{"formula": "ordered Ta0.5Nb0.5C", "sg": "P4/mmm", "case": "(110) face, 8.9 Å thick", "xc": "rev-vdW-DF2", "remark": "doubtful", "density of states within about 0.2 eV of the Fermi level [states/eV per atom]": 0.415}
{"formula": "In2Ga5P7", "sg": "Imm2", "xc": "SevenNet-0 (machine-learned potential)", "bulk modulus [GPa]": 69}
{"formula": "ordered Sc0.5In0.5N", "sg": "P3m1", "case": "neutral In vacancy (site 2 of 3), periodic cell with 36 atoms", "xc": "vdW-DF", "remark": "doubtful", "net spin moment of the cell [μB]": 0.257, "largest spin moment on one atom [μB]": 0.035}
{"formula": "Fe2CoNi2", "sg": "I4/mmm", "case": "substitutional Ga impurity at the Ni site, 1 out of 10", "xc": "r2SCAN", "remark": "doubtful: it includes the strain energy of another functional's geometry", "substitution energy [eV]": -0.59}